Calculated properties

Task: estimate the MGGAC result for In_{Sn} (6-fold site) in rhombohedral CaSn2 (#166) (1 in every 16 substituted).
Answer: electronic DOS in a window of about ±0.4 eV centered on the Fermi energy 0.107 states/eV per atom

Task: estimate the rVV10 result for a 2D sheet of monoclinic KSnFI2 (#11) (thickness 1 layer).
Answer: CBM effective mass 0.36 m_0